r2SCAN+rVV10 run on PEt3 adsorbed on α-cristobalite SiO2(101) with 4.9 single silanols per nm², associative (non-dissociative) adsorption at 0.61 nm⁻² finished: E_def(surface) = 0.17 eV, deformation energy of the adsorbate = 0.04 eV, interaction energy (E_int) of the distorted fragments, adsorbate and surface = -1.07 eV, ΔEc,nl on adsorption (nonlocal dispersion term) = -0.35 eV
r2SCAN+rVV10 run on CF₃COOH on an unpassivated Si(100) wafer surface, p(2×2) with buckled dimers, associative (non-dissociative) adsorption at 0.85 nm⁻² (remark: at best metastable, as a reacted form is lower in r2SCAN+rVV10) finished: E_def(surface) = 0.33 eV, deformation energy of the adsorbate = 3.23 eV, interaction energy (E_int) of the distorted fragments, adsorbate and surface = -5.60 eV, ΔEc,nl on adsorption (nonlocal dispersion term) = -0.26 eV